Simulation summary

formula; symmetry; system; method; combined contribution of all nickel atoms to the net spin magnetisation [electrons]; combined contribution of all silicon atoms to the net spin magnetisation [electrons]
diamond cubic silicon; Fd-3m, No. 227; Ni_Si, charge state -2, S = 1, approximately C_3v symmetry; PBEsol on HSE06 geometries; 0.62; 1.38